## In3GaP3As (Ima2, No. 46)
MACE-MPA-0+D3(BJ) (machine-learned potential) results
energy relative to the Pm order: -9.982 meV/atom